{"formula": "transfer of the cyclo-CH₂CH₂CHCHCH₂CHCHCH ligand from the Rh adatom of Rh(cyclo-CH₂CH₂CHCHCH₂CHCHCH)* to the Rh(100) surface", "xc": "rev-vdW-DF2", "remark": "DFT didn't follow the whole path", "breaking Rh-C bond distance at the TS [Å]": 2.96, "magnitude of the TS imaginary frequency with the slab atoms held fixed [cm-1]": 81, "net QTAIM charge on the adsorbate in the transition state [e]": -0.24, "zero-point vibrational energy correction to the forward reaction barrier [eV]": -0.02}